Calculated properties

Task: estimate the PBE result for CrNiSe2 [P-3m1].
Answer: electronic DOS in a window of about ±0.2 eV centered on the Fermi energy 0.590 states/eV per atom, spin polarization near the Fermi level 52.84 % and largest single-site spin moment (m_max) 2.763 Bohr magnetons

Q: What does SCAN give for Li3La [P4/mmm]?
A: The electronic DOS in a window of about ±0.2 eV centered on the Fermi energy is 1.432 states/eV per atom, the mean Fermi speed is 1.814 10⁵ m/s and the energy relative to the Fm-3m phase is 78.50 meV atom⁻¹.